Computed values

DFT-PBE predicts that a (11-20) slab of hexagonal VN (vanadium(III) nitride) [#186] (t_film = 8.9 Å) has a density of states within about 0.2 eV of the Fermi level of 0.797 states/eV per atom.

DFT-PBE predicts that Heusler LiAg2Sn (110) (t_film = 4.6 Å) has a density of states within about 0.2 eV of the Fermi level of 0.343 states/eV per atom.

DFT-r2SCAN gives monoclinic AgAl3 (110) [#13] (t_film = 14.3 Å) a density of states within about 0.2 eV of the Fermi level of 0.296 states/eV per atom.

DFT-PBEsol gives hexagonal LiGaGe [#186] (remark: doubtful) a density of states within about 0.2 eV of the Fermi level of 0.082 states/eV per atom.

DFT-PBE gives CuBiOTe [P4/nmm] (remark: doubtful) a density of states within about 0.2 eV of the Fermi level of 0.091 states/eV per atom.

DFT-PBE predicts that rhombohedral molybdenum diboride (11-20) (t_film = 6.0 Å) has a density of states within about 0.2 eV of the Fermi level of 0.462 states/eV per atom.

WC predicts that SrGa2H2 [P-3m1] has a density of states within about 0.2 eV of the Fermi level of 0.048 states/eV per atom.

DFT-PBE gives 1T-platinum ditelluride a density of states within about 0.2 eV of the Fermi level of 0.423 states/eV per atom.

WC gives face-centered cubic cobalt metal (111) (t_film = 6.1 Å) a density of states within about 0.2 eV of the Fermi level of 1.280 states/eV per atom, a spin polarisation near the Fermi level of -76.96 % and a largest spin moment on one atom of 1.785 μB.

DFT-PBE gives trigonal Au3AgIn (11-20) [#156] (t_film = 4.6 Å) (remark: doubtful) a density of states within about 0.2 eV of the Fermi level of 0.276 states/eV per atom.

DFT (LDA) gives the (110) surface of B2 ScRu [Pm-3m] (13.6 Å film) a density of states within about 0.2 eV of the Fermi level of 0.877 states/eV per atom.

DFT-r2SCAN predicts that the (110) surface of RuRhAl2 [P4/mmm] (8.4 Å film) has a density of states within about 0.2 eV of the Fermi level of 0.485 states/eV per atom.

DFT-PBEsol gives cubic Li2AuGa [#216] a density of states within about 0.2 eV of the Fermi level of 0.295 states/eV per atom and a mean Fermi velocity of 10.39 10⁵ m/s.

DFT (LDA) predicts that hexagonal ordered Ta0.5Nb0.5N (11-20) [#187] (t_film = 8.9 Å) has a density of states within about 0.2 eV of the Fermi level of 0.375 states/eV per atom.

DFT-r2SCAN gives a (100) slab of tetragonal LuNi2B2C (lutetium nickel borocarbide) [#139] (t_film = 3.4 Å) a density of states within about 0.2 eV of the Fermi level of 0.488 states/eV per atom.

DFT-PBEsol predicts that orthorhombic WMo2 [#69] has a density of states within about 0.2 eV of the Fermi level of 0.569 states/eV per atom and a mean Fermi velocity of 7.372 10⁵ m/s.

DFT-PBEsol gives VS2 [P63/mmc] a density of states within about 0.2 eV of the Fermi level of 0.733 states/eV per atom, a spin polarisation near the Fermi level of -20.77 % and a largest spin moment on one atom of 0.414 μB.

DFT-PBEsol predicts that monoclinic ordered PdGe0.5Si0.5 (010) [#11] (t_film = 5.2 Å) has a density of states within about 0.2 eV of the Fermi level of 0.424 states/eV per atom.

DFT-PBEsol predicts that the (010) surface of Ga [Cmce] (3.8 Å film) (remark: doubtful) has a density of states within about 0.2 eV of the Fermi level of 0.414 states/eV per atom.

rSCAN predicts that tetragonal Li2BaGa2 (100) [#139] (t_film = 9.9 Å) has a density of states within about 0.2 eV of the Fermi level of 0.406 states/eV per atom.

DFT-PBE gives cubic Co3Cu [#221] a density of states within about 0.2 eV of the Fermi level of 1.120 states/eV per atom, a mean Fermi velocity of 2.930 10⁵ m/s, a spin polarisation near the Fermi level of -73.32 % and a largest spin moment on one atom of 1.709 μB.

r²SCAN+D3(BJ) gives a sheet of InSbTe3 [C2/m] (2 layers) (remark: doubtful) a density of states within about 0.2 eV of the Fermi level of 0.083 states/eV per atom.

DFT-r2SCAN predicts that the (100) surface of TaMoC2 [Imm2] (5.9 Å film) has a density of states within about 0.2 eV of the Fermi level of 0.485 states/eV per atom.

DFT-PBEsol predicts that orthorhombic Au2AgSn (001) [#63] (t_film = 9.9 Å) (remark: doubtful) has a density of states within about 0.2 eV of the Fermi level of 0.348 states/eV per atom.

DFT-PBEsol gives the (100) surface of GaSb [I-4m2] (8.2 Å film) a density of states within about 0.2 eV of the Fermi level of 0.397 states/eV per atom.

vdW-DF-cx predicts that a sheet of VSnSe4 [P2/m] (1 layer) has a density of states within about 0.2 eV of the Fermi level of 0.515 states/eV per atom, a spin polarisation near the Fermi level of 63.86 % and a largest spin moment on one atom of 1.107 μB.

r²SCAN+rVV10 predicts that a thin film exposing the (001) face of Nb (columbium) (about 12 Å thick, with titanium in place of the outermost niobium) has a density of states within about 0.2 eV of the Fermi level of 1.230 states/eV per atom.

WC predicts that trigonal MoSi3C4 (11-20) [#156] (t_film = 4.7 Å) has a density of states within about 0.2 eV of the Fermi level of 0.305 states/eV per atom.

DFT-PBEsol predicts that orthorhombic Ru3NiPt2Al6 (010) [#65] (t_film = 6.4 Å) (remark: doubtful) has a density of states within about 0.2 eV of the Fermi level of 0.461 states/eV per atom.

DFT-r2SCAN gives a (0001) slab of hexagonal V3S4 (trivanadium tetrasulfide) [#176] (t_film = 8.0 Å) a density of states within about 0.2 eV of the Fermi level of 0.863 states/eV per atom.

DFT-PBEsol gives tetragonal TiAu2 (110) [#139] (t_film = 12.1 Å) a density of states within about 0.2 eV of the Fermi level of 0.747 states/eV per atom and a largest spin moment on one atom of 0.002 μB.

DFT-r2SCAN gives L12 PtAu3 (111) [#221] (t_film = 4.7 Å) (remark: doubtful: the k-mesh, or the interpolation on it, may be too coarse) a density of states within about 0.2 eV of the Fermi level of 0.487 states/eV per atom.